Calculated properties

PBE+D3(BJ) run on monoclinic SbVSe2Te2 [No. 10] finished: DOS within ~0.4 eV of EF = 0.479 states/eV per atom, largest local magnetic moment (spin contribution) = 1.243 μ_B
DFT (PBEsol) run on monoclinic FeCdSe2 [No. 8], +1.5% shear deformation between [001] and [010] (remark: doubtful) finished: DOS within ~0.4 eV of EF = 0.744 states/eV per atom
DFT (PBEsol) run on trigonal AlAg2Co [No. 156], without spin polarization finished: DOS within ~0.4 eV of EF = 0.764 states/eV per atom
GFN1-xTB (tight binding) run on rhombohedral TaSi7C8 [No. 160], uniaxial strain ∥ [0001]: +1.6% (remark: doubtful: the average over energy may be far from the value at the Fermi level itself, and can even change the other way) finished: DOS within ~0.4 eV of EF = 0.156 states/eV per atom